- Ca2Bi in I4/mmm, no. 139, face: (1 1 0): r2SCAN+rVV10 (110) surface energy (lowest-energy termination) 0.69 J m⁻²